Computed values

When an O atom (neighbours Ga at 1.91 Å (which has 5 O), Ga at 1.97 Å (5 O), Ga at 1.97 Å (6 O); 2.43 Å from the defect) at interstitial H (charge -1; as H on metal; nearest metals Zn at 1.6 Å, Ga at 1.8 Å, Ga at 2.6 Å, Ga at 3.2 Å and In at 3.2 Å) in non-crystalline In–Ga–Zn oxide with [In]:[Ga]:[Zn] = 1:2:1 is calculated with HSE06 ΔSCF on r2SCAN geometries (remark: not checked against measurements; a learned potential made the glass; usually not the lowest form at this charge; includes a lasting rearrangement of the glass; without the cell's charged background, about 0.2 eV higher per unit of positive charge), the O 1s XPS binding energy shift vs. the mean over O atoms in the defect-free film is -0.51 eV.

We ran HSE06 ΔSCF on an O atom (bonded to 4 Hf at 2.02 to 2.80 Å; 6.0 Å from the defect's centre; 5.5 Å into the amorphous HfO2 from the interface) at an O vacancy (charge -2; 0.5 Å into the amorphous HfO2 from the interface) in a stack of amorphous HfO2 on an amorphous Al2O3 substrate (remark: atoms' shifts narrowly missed their lab check; one small model of the interface; includes a wider rearrangement of the stack) and found that its O 1s BE shift vs. the same atom without the defect is -0.48 eV.